DFT results

AM05 run on Cu2GeTe3 [Cmc2_1] finished: DOS near EF (about ±0.4 eV) = 0.297 states/eV per atom
optB86b-vdW run on TaMoS4 [R3m], Ta-site Bi, sublattice concentration 1/4 finished: DOS near EF (about ±0.4 eV) = 0.223 states/eV per atom
hybrid DFT (HSE06) run on Ta7Nb5 [Cmmm], Nb-site Cr (site 3 of 3), sublattice concentration 1/10 finished: DOS near EF (about ±0.4 eV) = 1.081 states/eV per atom
hybrid DFT (HSE06) run on Au2AgIn2 [Pmmn], neutral In interstitial, 30-atom cell finished: DOS near EF (about ±0.4 eV) = 0.281 states/eV per atom
hybrid DFT (HSE06) run on VMoPtNi [Pmmm] finished: DOS near EF (about ±0.4 eV) = 0.610 states/eV per atom
HSEsol run on Ca2Ir4Ga3Al [P-4m2], neutral vacant Ga site (4-fold site), 30-atom host supercell finished: DOS near EF (about ±0.4 eV) = 0.343 states/eV per atom
DFT (r2SCAN) run on FeCoP4 [P2/m], neutral vacant Fe site, 24-atom host supercell finished: DOS near EF (about ±0.4 eV) = 0.187 states/eV per atom, spin polarisation in the vicinity of the Fermi level = 15.59 %, cell spin magnetic moment = 1.03 μB, maximum site-projected spin moment = 0.454 μB
hybrid DFT (HSE06) run on Ta2V2CN3 [P3m1], neutral C interstitial, 32-atom cell finished: DOS near EF (about ±0.4 eV) = 0.362 states/eV per atom
DFT (r2SCAN) run on Ta2Nb4CN5 [P-6m2], N-site O (site 1 of 3), sublattice concentration 1/20 finished: DOS near EF (about ±0.4 eV) = 0.238 states/eV per atom
DFT-PBEsol run on Sc5BiTe4 [Immm] finished: DOS near EF (about ±0.4 eV) = 0.689 states/eV per atom
hybrid DFT (HSE06) run on PdNi2Se2 [C2/m], neutral vacant Ni site, 40-atom host supercell finished: DOS near EF (about ±0.4 eV) = 0.500 states/eV per atom
r2SCAN+rVV10 run on AsTe [Fm-3m] finished: DOS near EF (about ±0.4 eV) = 0.497 states/eV per atom
DFT-PBEsol run on YPd8Cu4 [C2/m], neutral vacant Cu site, 26-atom host supercell finished: DOS near EF (about ±0.4 eV) = 0.926 states/eV per atom
r2SCAN+SOC run on Y2VIr3 [R-3m], vanadium-site W, sublattice concentration 1/4 finished: DOS near EF (about ±0.4 eV) = 0.559 states/eV per atom
r2SCAN+SOC run on Zr2Ti3NbN6 [P3m1] finished: DOS near EF (about ±0.4 eV) = 0.393 states/eV per atom
rVV10 run on Ag [Fm-3m], Al substituting for Ag, 1 in 27 (remark: doubtful) finished: DOS near EF (about ±0.4 eV) = 0.318 states/eV per atom
r2SCAN+SOC run on Zr2Zn3Al3 [Pmmm], Sc substituting for Zr, 1 in 8 finished: DOS near EF (about ±0.4 eV) = 0.277 states/eV per atom
DFT-PBEsol run on Ge3Si7C2 [Cm] finished: DOS near EF (about ±0.4 eV) = 0.085 states/eV per atom
BLYP run on Nb3Au2 [I4/mmm] finished: DOS near EF (about ±0.4 eV) = 0.674 states/eV per atom
DFT (LDA) run on LuScMn4C4 [F222] finished: DOS near EF (about ±0.4 eV) = 0.733 states/eV per atom
optB88-vdW run on MgTiFe4 [F-43m], Ti-site Nb, sublattice concentration 1/4 (remark: doubtful) finished: DOS near EF (about ±0.4 eV) = 0.855 states/eV per atom, spin polarisation in the vicinity of the Fermi level = -1.14 %, cell spin magnetic moment = 23.47 μB, maximum site-projected spin moment = 1.772 μB
r2SCAN+D3(BJ) run on 1T-HfTe2, Hf-site Ag, sublattice concentration 1/9 finished: DOS near EF (about ±0.4 eV) = 0.294 states/eV per atom
MS-PBEl run on MgScTiS4 [Imma], Ti-site Hf, sublattice concentration 1/4 finished: DOS near EF (about ±0.4 eV) = 0.194 states/eV per atom, spin polarisation in the vicinity of the Fermi level = 75.05 %, cell spin magnetic moment = 3.992 μB, maximum site-projected spin moment = 1.042 μB
N12 run on ZrCuGe [I4/mmm], Ge-site Si, sublattice concentration 1/10 finished: DOS near EF (about ±0.4 eV) = 0.339 states/eV per atom